Relaxed structures from a DFT study of W on Hf's site near the interface of amorphous HfO2 on monolayer WSe2

They can include metastable forms and reference structures, such as a clean host or a free molecule. Learned potentials proposed many of the starting structures, and made any amorphous part.

A periodic cell (H16Hf99O208Se64W33, charge +1, net moment 1 μB), relaxed in HSE06+D3(BJ):
420
Lattice="13.1978 11.4296 0 -13.1978 11.4296 0 0 0 20.1295" pbc="T T T"
Se -4.557 6.405 1.542
Se -6.216 14.953 1.548
Se -2.874 3.515 1.556
Se 0.392 3.519 1.582
Se 3.657 3.502 1.61
Se -1.243 6.385 1.567
Se 2.027 6.396 1.605
Se 5.295 6.387 1.575
Se -9.555 9.275 1.631
Se -6.204 9.268 1.574
Se -2.886 9.257 1.577
Se 0.394 9.251 1.603
Se 3.65 9.286 1.624
Se 7.009 9.269 1.581
Se 10.319 9.252 1.586
Se -11.176 12.085 1.626
Se -7.884 12.123 1.61
Se -4.534 12.101 1.555
Se -1.236 12.107 1.605
Se 2.022 12.092 1.641
Se 5.317 12.121 1.624
Se 8.661 12.095 1.561
Se 11.957 12.094 1.593
Se -2.867 14.949 1.569
Se 3.654 14.929 1.634
Se 6.973 14.946 1.557
Se 0.394 14.952 1.612
Se -4.544 17.834 1.553
Se -1.228 17.803 1.605
Se 2.024 17.817 1.633
Se 5.282 17.809 1.587
Se 0.395 20.667 1.612
W -1.259 2.572 3.239
W -6.207 5.438 3.185
W -2.903 5.431 3.194
W 0.372 5.427 3.234
W 3.663 5.42 3.236
W -7.871 8.314 3.211
W -4.551 8.304 3.204
W -1.259 8.281 3.235
W 5.33 8.316 3.208
W 8.652 8.304 3.216
W -6.19 11.172 3.218
W -2.902 11.156 3.235
W 7.01 11.169 3.23
W 10.298 11.154 3.239
W -7.859 14.032 3.241
W -4.543 14.01 3.196
W 8.655 14.009 3.196
W -6.206 16.868 3.184
W -2.902 16.859 3.215
W 2.018 2.564 3.265
W 2.033 8.298 3.265
W -12.816 11.138 3.276
W 0.381 11.139 3.285
W -9.518 11.158 3.282
W 3.68 11.157 3.292
W -1.26 14.004 3.261
W 2.018 13.991 3.29
W 5.34 14.027 3.258
W 3.663 16.847 3.26
W 0.378 16.852 3.274
W -1.256 19.71 3.252
W 2.033 19.725 3.282
Se -4.558 6.386 4.831
Se 5.342 6.395 4.821
Se -6.169 14.981 4.84
Se 7.036 14.984 4.844
Se -4.564 17.814 4.843
Se 5.35 17.828 4.83
Se -2.918 3.543 4.864
Se 0.367 3.539 4.9
Se 3.669 3.526 4.895
Se -1.281 6.375 4.884
Se 2.012 6.375 4.885
Se -9.49 9.241 4.917
Se -2.914 9.241 4.881
Se 0.373 9.222 4.92
Se 3.703 9.231 4.915
Se 6.993 9.25 4.864
Se 10.286 9.246 4.894
Se -6.203 9.255 4.856
Se -11.17 12.097 4.933
Se -7.82 12.134 4.901
Se -4.549 12.123 4.874
Se -1.277 12.1 4.919
Se 2.027 12.087 4.949
Se 5.379 12.127 4.917
Se 8.653 12.126 4.88
Se 11.927 12.109 4.909
Se -2.929 14.968 4.879
Se 0.366 14.957 4.934
Se 3.673 14.951 4.917
Se -1.284 17.807 4.911
Se 2.017 17.81 4.912
Se 0.375 20.662 4.928
H -7.326 6.639 7.049
H 5.886 6.6 7.039
H 2.904 5.74 7.071
H 2.896 17.126 7.08
H -4.706 7.061 7.326
O 5.476 14.843 7.275
O -7.755 14.883 7.273
H -4.759 18.562 7.305
H 0.378 0.348 7.497
H 0.386 11.765 7.554
O 0.975 2.138 7.725
O 3.554 6.074 7.697
O 0.146 10.842 7.723
O 3.566 17.494 7.664
O 0.122 22.294 7.68
O 0.97 13.495 7.794
O -2.225 13.966 7.8
O -2.2 2.426 7.866
O -7.031 6.295 7.901
O 6.188 6.276 7.898
O -4.796 7.737 8.006
O 8.358 7.805 7.99
O -10.317 9.364 8.093
Hf -7.225 13.165 8.066
Hf 5.964 13.163 8.121
O 2.802 9.412 8.207
O -9.161 12.405 8.228
O 4.084 12.355 8.332
O -5.223 12.775 8.421
O -0.114 5.056 8.473
O 7.969 12.668 8.513
O -0.127 16.446 8.505
O 1.038 19.109 8.507
Hf -0.494 3.185 8.582
O 1.048 7.658 8.564
Hf -0.51 14.558 8.62
Hf 4.998 16.144 8.726
Hf 5.012 4.708 8.751
O -1.263 8.62 8.923
O -7.168 11.16 8.929
O -1.275 20.096 8.873
O -2.531 6.382 9.036
O 6.143 11.151 9.048
Hf -10.779 13.337 9.029
O -2.541 17.859 8.991
Hf 3.005 18.965 9.034
Hf 3.014 7.534 9.075
Hf 0.666 9.636 9.12
Hf 2.413 13.317 9.112
O 3.186 15.222 9.145
Hf 0.64 21.087 9.086
O 3.189 3.818 9.223
O 5.052 8.613 9.24
Hf -9.117 10.471 9.224
Hf -3.197 8.251 9.335
O -8.159 8.539 9.298
Hf 4.077 10.466 9.316
Hf -3.291 13.456 9.312
Hf -3.198 19.73 9.274
Hf 9.947 13.416 9.41
Hf -6.367 7.484 9.49
Hf 6.799 7.49 9.471
Hf -0.475 18.13 9.509
Hf -0.478 6.697 9.552
O 8.769 15.128 9.63
O -4.428 15.173 9.582
O -3.334 11.214 9.681
O -11.094 11.393 9.683
O -7.382 14.308 9.698
O 5.811 14.333 9.708
O 9.778 11.167 9.796
O 2.118 11.398 9.85
O -5.084 9.195 9.873
O 8.096 9.286 9.854
Hf -5.395 11.231 9.869
W 7.823 11.244 9.918
O 4.271 6.26 10.128
O 0.796 2.866 10.207
O -1.41 12.781 10.174
O 0.865 14.349 10.239
O -6.662 16.843 10.215
O 6.488 16.877 10.198
O 4.103 17.518 10.178
O -1.903 3.602 10.306
O -1.912 15.076 10.338
O 11.657 12.69 10.389
Hf -3.289 16.624 10.544
O 2.295 20.463 10.514
Hf -3.276 5.172 10.597
O 1.745 6.195 10.614
O 2.285 9.018 10.623
O 1.645 17.67 10.577
O -4.395 7.028 10.739
O -4.431 18.508 10.666
O -0.157 10.562 10.928
O -0.094 22.036 10.898
Hf 2.286 4.292 11.048
O -4.815 12.882 11.049
Hf -5.901 14.77 11.018
Hf 7.266 14.792 11.038
Hf 2.346 15.792 11.003
O 8.376 12.815 11.064
O -10.088 13.425 11.102
O 3.207 13.561 11.126
O -0.075 19.47 11.129
O -0.05 7.98 11.187
O -2.701 8.981 11.243
O -2.71 20.399 11.195
O -8.944 10.767 11.312
Hf -2.039 11.15 11.275
O -1.649 17.53 11.345
O -1.631 6.053 11.39
O 4.335 10.748 11.358
O 6.39 7.865 11.55
Hf 11.203 11.021 11.478
O -6.823 7.844 11.579
O 7.122 10.546 11.631
O -6.132 10.503 11.689
Hf -11.427 11.12 11.728
Hf -0.614 2.588 11.814
Hf -0.556 14.101 11.796
Hf 5.264 6.073 11.887
Hf 1.657 10.967 11.871
Hf 5.2 17.51 11.898
Hf 1.729 19.19 12.03
O -4.382 4.362 12.113
Hf 1.749 7.701 12.131
Hf 8.482 8.735 12.069
Hf -4.755 8.772 12.095
O -4.367 15.82 12.08
O 3.772 4.708 12.3
O -6.884 13.335 12.289
O 6.297 13.344 12.298
O 0.812 4.163 12.39
Hf -8.781 12.712 12.398
Hf 4.389 12.707 12.427
O 0.877 15.668 12.391
O 3.734 16.141 12.388
O 3.805 19.244 12.435
O 3.84 7.811 12.499
O 6.307 15.89 12.538
O 0.775 1.253 12.631
Hf 5.281 9.345 12.618
Hf -7.944 9.379 12.591
O -1.971 12.721 12.616
O -6.89 15.848 12.57
Hf -1.473 19.064 12.633
Hf -1.497 7.645 12.662
O 0.734 12.661 12.676
O -3.836 10.647 12.896
O 9.367 10.649 12.908
O 11.306 12.599 12.855
O 1.429 21.008 13.037
Hf -5.542 11.951 13.134
Hf 7.64 11.951 13.145
O 1.379 9.438 13.173
O -1.52 3.69 13.282
O -10.229 11.643 13.332
O 2.938 11.598 13.344
O -1.368 15.126 13.371
O 0.436 6.963 13.524
O 0.472 18.553 13.525
O -3.412 19.472 13.497
O -1.286 21.04 13.496
O -3.477 8.089 13.568
O -7.613 11.295 13.59
O 5.615 11.282 13.607
O -6.101 8.938 13.709
O 7.178 8.939 13.664
O -1.217 9.42 13.761
O -4.596 13.68 13.759
O 8.559 13.682 13.759
O -9.472 13.95 13.926
Hf -5.304 15.658 13.928
Hf 7.832 15.657 13.939
O 5.324 6.342 14.033
O 3.685 13.904 13.981
Hf -0.094 5.008 14.091
O -1.831 6.198 14.146
O -1.7 17.623 14.141
O -5.151 17.653 14.124
O 5.164 17.737 14.075
O -5.267 6.22 14.152
Hf -2.626 13.807 14.226
Hf 0.092 16.488 14.187
Hf -2.688 2.386 14.295
Hf 4.392 4.374 14.382
Hf -11.288 13.047 14.421
Hf 4.25 15.789 14.438
Hf 1.864 12.959 14.474
O 2.826 5.594 14.578
O -8.468 9.02 14.613
O 4.869 8.999 14.634
O 2.614 17.006 14.609
O 0.597 3.092 14.807
Hf -2.897 9.942 14.804
Hf 10.284 10.027 14.8
Hf 0.435 21.032 14.814
O 0.702 14.569 14.876
Hf -6.644 7.558 15.094
Hf 6.712 7.554 15.102
Hf 0.401 9.338 15.144
O -5.563 11.448 15.122
O 7.668 11.366 15.118
O -2.713 11.985 15.12
O -6.884 15.324 15.107
O 6.214 15.272 15.062
O -3.574 15.654 15.133
O -3.615 4.254 15.154
Hf -3.506 6.486 15.21
Hf 3.59 7.293 15.245
Hf -3.382 17.9 15.178
O 10.152 12.075 15.334
Hf 3.391 18.728 15.253
O -11.886 11.313 15.377
O 1.222 11.244 15.451
Hf 5.633 10.744 15.57
Hf -7.618 10.774 15.55
O 1.847 19.965 15.743
O 2.234 8.664 15.763
O -2.946 19.764 15.94
O -1.164 21.818 15.86
O -2.958 8.271 16.034
O -1.739 2.579 16.131
O -0.103 5.143 16.091
O -1.713 14.005 16.107
O -1.225 10.171 16.161
O -0.094 16.609 16.224
O 2.274 2.116 16.438
O -8.112 7.133 16.401
O 5.277 7.076 16.402
O 4.263 3.968 16.493
O -5.314 6.981 16.459
O 2.293 13.495 16.485
O 4.208 15.422 16.536
O -5.174 18.314 16.465
O 0.004 7.844 16.647
O -6.629 9.396 16.62
O 6.684 9.363 16.602
O -7.169 12.563 16.692
O 6.076 12.564 16.664
O -9.22 11.101 16.807
O 4.031 11.081 16.825
Hf 0.2 3.213 16.878
O -3.658 10.602 16.948
Hf 8.331 12.176 16.943
O -5.087 14.257 16.906
O 8.125 14.25 16.875
Hf 0.208 14.637 16.931
Hf -4.979 12.178 17.006
O 3.036 6.581 17.065
O 9.696 10.545 17.123
Hf -1.789 11.972 17.05
Hf 11.393 11.953 17.139
Hf -7 14.84 17.097
Hf 6.183 14.782 17.051
O -2.982 17.195 17.081
O 2.843 18.05 17.07
O -3.204 5.808 17.165
O -0.506 19.368 17.155
Hf -3.128 3.714 17.329
Hf -3.131 15.097 17.264
Hf -11.266 11.604 17.387
Hf 1.938 11.569 17.413
O 0.077 1.18 17.567
O 0.067 12.587 17.585
Hf -0.726 6.199 17.823
Hf 1.784 8.002 17.809
Hf -2.671 8.969 17.914
O -3.265 13.024 17.923
Hf 1.531 19.412 17.862
Hf -2.383 20.224 17.866
Hf 3.195 3.156 18.042
O 9.972 13.073 18.014
O 6.415 16.569 17.974
O -1.31 4.167 18.127
Hf 3.194 14.529 18.09
O -6.699 16.568 18.055
Hf -0.893 17.471 18.076
Hf 4.793 6.465 18.23
O -1.34 15.428 18.215
Hf 4.636 17.897 18.21
O 1.402 3.802 18.314
Hf -5.119 6.375 18.302
O 1.406 9.925 18.278
O 1.361 21.39 18.265
Hf 5.078 11.929 18.436
Hf -8.17 11.958 18.442
O 1.396 15.155 18.398
Hf -4.962 17.873 18.352
O 7.339 11.452 18.537
O 8.848 8.408 18.629
Hf -6.306 9.386 18.6
Hf 7.061 9.416 18.57
O 11.808 10.457 18.644
O -5.936 11.429 18.593
O -4.46 8.382 18.701
O -8.004 14.024 18.666
O 5.212 14.008 18.653
O -1.843 7.49 18.808
O -1.691 10.613 18.758
O 3.115 12.548 18.796
O -10.127 12.6 18.762
H -0.431 21.766 18.784
O 0.847 6.629 18.86
O -6.853 7.448 18.92
O 6.497 7.472 18.932
O 3.68 8.065 18.948
O -4.184 15.98 18.941
O -4.286 4.525 18.976
O 0.77 18.001 18.989
O -2.166 18.645 19.044
O 3.496 19.472 18.952
O 3.639 4.973 19.131
H -0.787 10.468 19.065
O 3.571 16.39 19.145
H 2.733 5.314 19.234
H -9.239 8.875 19.195
H 4.167 8.898 19.18
O -8.064 10.108 19.192
O 5.261 10.102 19.195
H 2.65 16.689 19.267
H -4.727 15.423 19.507
H 8.4 15.379 19.552

A periodic cell (H16Hf99O208Se64W33, net moment 2 μB), relaxed in HSE06+D3(BJ):
420
Lattice="13.1978 11.4296 0 -13.1978 11.4296 0 0 0 20.1295" pbc="T T T"
Se -4.548 17.847 1.546
Se -2.868 3.527 1.568
Se 0.394 3.531 1.599
Se 3.658 3.508 1.621
Se -4.542 6.416 1.55
Se -1.232 6.391 1.586
Se 2.025 6.402 1.616
Se 5.29 6.394 1.58
Se -9.543 9.296 1.621
Se -6.183 9.28 1.576
Se -2.877 9.265 1.581
Se 0.398 9.254 1.608
Se 3.649 9.29 1.628
Se 7.003 9.28 1.579
Se 10.316 9.268 1.583
Se -11.173 12.1 1.632
Se -7.876 12.13 1.615
Se -4.53 12.108 1.557
Se -1.234 12.11 1.597
Se 2.027 12.099 1.631
Se 5.319 12.133 1.618
Se 8.666 12.112 1.562
Se 11.962 12.114 1.603
Se 3.662 14.941 1.617
Se -6.217 14.96 1.55
Se -2.866 14.958 1.558
Se 0.398 14.961 1.591
Se 6.984 14.96 1.551
Se -1.235 17.825 1.575
Se 2.03 17.835 1.607
Se 5.297 17.827 1.575
Se 0.397 20.689 1.603
W -6.202 5.449 3.182
W -2.896 5.441 3.208
W 3.664 5.428 3.245
W -7.862 8.329 3.205
W -4.541 8.316 3.214
W -1.254 8.292 3.245
W 5.33 8.325 3.21
W 8.652 8.315 3.211
W -6.182 11.181 3.224
W -2.895 11.166 3.237
W 7.012 11.182 3.226
W 10.3 11.168 3.24
W -7.854 14.039 3.247
W -4.538 14.021 3.193
W -1.254 14.015 3.246
W 5.344 14.042 3.248
W 8.656 14.022 3.201
W -6.203 16.878 3.183
W -2.897 16.872 3.2
W 0.379 16.869 3.243
W 3.666 16.861 3.239
W -1.253 19.723 3.24
W -1.256 2.584 3.255
W 2.021 2.572 3.277
W 0.378 5.436 3.255
W 2.036 8.306 3.274
W -12.812 11.15 3.281
W -9.514 11.169 3.285
W 0.386 11.15 3.279
W 3.683 11.168 3.287
W 2.024 14.005 3.274
W 2.038 19.738 3.265
Se -4.558 6.394 4.836
Se 5.347 6.404 4.823
Se -6.161 14.992 4.84
Se 7.031 14.997 4.846
Se -4.557 17.824 4.835
Se 5.347 17.84 4.818
Se 0.373 3.544 4.92
Se 3.676 3.534 4.904
Se -2.92 3.552 4.878
Se -1.278 6.387 4.901
Se 2.019 6.386 4.899
Se -9.489 9.246 4.912
Se 0.379 9.239 4.925
Se 3.707 9.246 4.918
Se -6.199 9.264 4.862
Se -2.907 9.256 4.891
Se 6.997 9.262 4.861
Se 10.29 9.253 4.887
Se -11.166 12.103 4.942
Se -7.816 12.141 4.907
Se -4.541 12.137 4.875
Se -1.268 12.119 4.912
Se 2.031 12.106 4.94
Se 5.379 12.142 4.908
Se 8.653 12.135 4.881
Se 11.929 12.115 4.918
Se -2.918 14.983 4.868
Se 0.372 14.979 4.91
Se 3.676 14.97 4.903
Se -1.276 17.817 4.891
Se 2.02 17.819 4.892
Se 0.381 20.666 4.92
H -7.316 6.545 7.026
H 2.853 5.725 7.129
H 5.832 6.692 7.054
H 2.841 17.12 7.176
H -4.767 6.997 7.335
O 5.453 14.819 7.292
O -7.74 14.889 7.253
H -4.724 18.549 7.321
H 0.375 0.349 7.544
H 0.358 11.767 7.545
O 3.542 6.105 7.684
O 0.109 10.849 7.718
O 3.545 17.494 7.714
O 0.148 22.279 7.699
O 0.939 2.076 7.77
O -2.236 2.472 7.837
O 0.966 13.543 7.767
O -2.209 13.923 7.821
O -7.012 6.22 7.883
O 6.14 6.341 7.897
O -4.849 7.695 7.992
O 8.38 7.801 7.994
Hf 5.94 13.112 8.128
Hf -7.232 13.182 8.086
O -10.406 9.412 8.2
O 2.8 9.367 8.187
O -9.177 12.419 8.261
O 4.023 12.354 8.287
O -5.227 12.787 8.438
O -0.143 5.021 8.481
O 1.019 7.66 8.541
O 7.963 12.669 8.455
O -0.117 16.479 8.506
Hf -0.524 3.137 8.617
Hf -0.512 14.604 8.615
O 1.049 19.084 8.579
Hf 4.997 4.727 8.714
Hf 5.013 16.106 8.755
O -1.295 8.603 8.898
O -7.173 11.198 8.936
O -1.265 20.081 8.908
O -2.555 6.355 9.001
O 6.031 11.1 9.01
O -2.555 17.868 9.004
O 3.172 3.804 9.115
Hf 2.963 7.505 9.107
Hf 0.614 9.629 9.116
Hf -10.806 13.333 9.084
Hf 2.402 13.323 9.082
Hf 3.035 18.977 9.092
Hf 0.679 21.077 9.101
O -8.146 8.637 9.208
O 3.179 15.256 9.211
Hf -3.233 8.215 9.296
Hf 4.042 10.445 9.303
Hf -9.118 10.519 9.267
Hf -3.295 13.448 9.333
Hf -3.208 19.747 9.313
O 4.971 8.51 9.352
Hf 9.938 13.395 9.382
Hf -0.492 6.672 9.543
Hf -6.452 7.466 9.466
Hf 6.823 7.513 9.493
Hf -0.515 18.149 9.527
O 8.766 15.105 9.612
O -4.446 15.171 9.594
O -3.348 11.205 9.705
O 5.785 14.272 9.724
O -7.376 14.365 9.688
O -5.121 9.174 9.825
O 9.872 11.206 9.771
O -11.091 11.41 9.826
O 2.086 11.409 9.8
O 8.091 9.273 9.866
Hf -5.397 11.212 9.863
W 7.793 11.259 9.87
O 4.404 17.757 10.091
O -1.39 1.31 10.234
O 0.85 2.937 10.222
O 4.043 6.015 10.218
O 0.806 14.297 10.234
O 6.555 16.76 10.228
O -6.728 16.95 10.183
O -1.914 3.604 10.342
O -1.507 12.764 10.302
O -1.923 15.081 10.304
Hf -3.298 5.153 10.566
O 1.622 6.244 10.598
O 2.241 9.048 10.604
Hf -3.309 16.634 10.559
O 1.879 17.636 10.618
O 2.273 20.455 10.635
O -4.403 7.014 10.718
O -4.428 18.516 10.686
O -0.173 10.582 10.915
O -0.141 21.952 10.93
Hf 2.379 4.364 10.991
Hf -5.901 14.74 11.026
Hf 7.27 14.766 11.031
O 8.379 12.82 11.059
O -4.827 12.874 11.075
O 3.155 13.536 11.129
O -9.996 13.584 11.107
Hf 2.297 15.693 11.067
O -0.092 8.021 11.173
O -2.73 8.975 11.197
O -0.036 19.357 11.18
O -2.692 20.402 11.24
O -8.879 10.762 11.332
Hf -2.077 11.086 11.346
Hf 11.174 11.106 11.343
O -1.652 6.067 11.359
O 4.274 10.755 11.355
O -1.678 17.51 11.372
O -6.797 7.846 11.553
O 6.37 7.849 11.588
O -6.113 10.49 11.682
O 7.083 10.477 11.704
Hf -0.537 2.634 11.797
Hf -11.516 10.93 11.846
Hf 1.663 11.009 11.826
Hf -0.63 14.034 11.804
Hf 5.216 6.069 11.892
Hf 5.277 17.497 11.904
Hf -4.743 8.727 12.048
O -4.377 4.34 12.101
Hf 1.705 7.74 12.111
Hf 8.458 8.813 12.08
O -4.378 15.814 12.089
Hf 1.769 19.112 12.127
O -6.922 13.318 12.275
O 6.295 13.327 12.307
O 3.78 16.154 12.308
O 0.892 4.214 12.383
O 3.755 4.689 12.397
Hf -8.826 12.704 12.404
Hf 4.391 12.692 12.409
O 0.801 15.625 12.385
O 3.798 7.802 12.463
O -6.88 15.864 12.517
O 3.857 19.236 12.488
Hf -1.504 7.63 12.643
Hf -7.9 9.368 12.606
Hf 5.271 9.365 12.601
O 6.301 15.838 12.595
O 0.752 1.208 12.654
O 0.734 12.668 12.651
O 11.256 12.685 12.68
Hf -1.485 19.066 12.661
O -1.953 12.633 12.773
O -3.823 10.658 12.878
O 9.386 10.651 12.921
Hf -5.567 11.945 13.114
Hf 7.644 11.936 13.121
O 1.345 9.498 13.154
O 1.386 20.855 13.177
O -1.4 3.688 13.335
O -10.256 11.581 13.33
O 2.927 11.61 13.337
O -1.499 15.117 13.311
O -3.447 8.04 13.496
O 0.449 18.405 13.54
O 0.444 7.044 13.556
O -7.596 11.288 13.613
O 5.583 11.286 13.607
O -3.456 19.517 13.56
O -6.026 8.918 13.68
O 7.138 8.948 13.712
O -1.285 9.493 13.668
O -1.222 20.883 13.728
O -4.651 13.692 13.761
O 8.599 13.664 13.766
O 3.685 13.921 13.943
Hf 7.883 15.634 13.944
Hf -5.353 15.668 13.918
O -9.513 13.887 13.978
Hf 0.039 5.018 14.128
O -5.179 6.204 14.114
O -1.75 6.174 14.135
O 5.223 6.304 14.062
Hf -0.065 16.437 14.108
O -1.802 17.623 14.143
O -5.231 17.658 14.133
O 5.3 17.754 14.057
Hf -2.636 2.368 14.238
Hf -2.697 13.81 14.276
Hf 4.282 4.34 14.42
Hf 1.866 12.983 14.446
Hf 4.367 15.775 14.386
Hf -11.328 12.943 14.454
O 2.692 5.571 14.616
O -8.336 8.995 14.632
O 4.793 8.999 14.627
O 2.805 17.008 14.589
O 0.679 3.1 14.844
Hf -2.951 10.017 14.769
Hf 10.304 9.956 14.799
O 0.62 14.522 14.819
Hf 0.342 9.431 15.046
Hf -6.512 7.541 15.092
Hf 6.607 7.553 15.081
O -5.514 11.362 15.101
O 7.644 11.436 15.127
O -6.955 15.289 15.064
O 6.293 15.298 15.112
O -3.606 15.688 15.147
Hf 0.4 20.774 15.122
O -3.58 4.226 15.152
Hf -3.42 6.479 15.165
Hf 3.482 7.28 15.249
O 10.395 12.008 15.191
Hf -3.474 17.921 15.195
O -3.018 12.068 15.322
Hf 3.575 18.712 15.251
O -11.964 11.234 15.447
O 1.225 11.255 15.43
Hf -7.558 10.735 15.561
Hf 5.605 10.764 15.561
O 2.028 8.572 15.763
O 2.209 20.077 15.769
O -3.022 8.346 15.934
O -1.267 10.333 16.003
O -2.954 19.722 16.022
O -1.702 2.583 16.11
O -1.731 14.013 16.122
O -0.085 16.579 16.11
O -1.226 21.641 16.124
O -0.055 5.166 16.156
O -7.944 7.1 16.419
O 5.168 7.11 16.407
O 2.287 2.067 16.476
O 4.232 3.963 16.527
O -5.209 6.848 16.452
O 7.931 6.952 16.454
O 2.267 13.521 16.452
O 4.253 15.381 16.499
O -6.493 9.366 16.601
O 6.613 9.394 16.629
O -7.114 12.566 16.648
O 6.045 12.572 16.692
O -0.047 19.305 16.672
O -0.333 8.019 16.849
O -9.16 11.078 16.818
O 3.994 11.099 16.814
Hf 0.236 3.201 16.905
Hf -4.886 12.195 16.935
O -5.064 14.271 16.87
O 8.12 14.277 16.917
Hf 0.211 14.644 16.889
O 9.555 10.61 17.036
Hf 8.246 12.197 16.991
O -2.973 5.807 17.085
O 2.931 6.594 17.078
Hf 11.409 11.984 17.08
Hf -7.002 14.794 17.053
Hf 6.196 14.832 17.102
O -3.116 17.252 17.145
O 3.017 18.01 17.077
O -3.575 10.593 17.191
Hf -1.818 11.994 17.156
Hf -3.107 3.696 17.266
Hf -3.115 15.153 17.303
Hf -11.248 11.569 17.405
Hf 1.927 11.598 17.398
O 0.078 1.168 17.585
O 0.069 12.621 17.596
Hf 1.652 8.005 17.829
Hf -2.381 8.891 17.798
Hf -0.755 17.616 17.834
Hf 1.757 19.433 17.812
Hf -0.833 6.099 17.909
Hf -2.608 20.395 17.9
O -3.239 13.107 18.018
O 9.954 13.063 17.951
O -6.753 16.569 17.997
Hf 3.212 3.097 18.078
Hf 3.201 14.571 18.053
O -1.299 15.58 18.139
O 6.471 16.571 18.067
O -1.3 4.075 18.174
Hf 4.697 6.463 18.218
Hf 4.774 17.912 18.24
Hf -5.005 6.438 18.334
O 1.38 9.958 18.286
O 1.412 15.223 18.329
Hf -5.081 17.828 18.308
O 1.394 21.365 18.281
O 1.42 3.747 18.37
Hf -8.104 11.924 18.426
Hf 5.042 11.953 18.44
O -5.879 11.483 18.544
O -4.313 8.372 18.616
Hf -6.092 9.434 18.556
Hf 6.956 9.41 18.595
O 7.281 11.455 18.587
O 8.785 8.388 18.692
O -1.429 10.523 18.698
O 11.596 10.595 18.749
O -7.968 14.002 18.651
O 5.2 14.019 18.676
O -10.074 12.548 18.787
O 3.085 12.59 18.774
O -1.853 18.907 18.85
O -4.175 4.576 18.939
O 0.788 6.613 18.881
O -1.943 7.38 18.932
O -6.702 7.496 18.923
O 6.403 7.464 18.925
O 3.566 8.06 18.945
H -0.48 10.398 18.873
O 0.83 18.057 18.862
O -4.247 15.982 18.963
O 3.661 19.512 18.952
H -0.678 21.873 18.994
O 3.614 4.952 19.143
O 3.637 16.402 19.134
H 2.693 5.255 19.242
H -9.03 8.911 19.165
H 4.043 8.892 19.182
O -7.911 10.089 19.175
O 5.182 10.107 19.197
H 2.725 16.731 19.224
H -4.767 15.401 19.526
H 8.496 15.436 19.507
